DFT results

1. amorphous InGaZnO4 (cooled at 270 K/ps), H atom (neighbours Zn at 1.66 Å (which has 4 O), In at 1.93 Å (5 O); nearest O at 2.39 and 2.48 Å) at an O vacancy holding one H (charge -1; as H on metal; the missing O was bonded to 1 In, 1 Ga and 1 Zn; nearest metals Zn at 1.6 Å, In at 2.0 Å, Ga at 2.5 Å, Zn at 3.1 Å and Zn at 3.5 Å): HSE06 on r²SCAN geometries (remark: such values missed their lab check, which had only other elements; a learned potential made the glass; it may ionize in a larger cell; metals trap two of the electrons, and in HSE06 such forms are almost never as stable as charge +1; includes a lasting rearrangement of the glass) electric quadrupole coupling constant C_Q of the ²H nucleus -0.041 MHz, η$_Q$ 0.62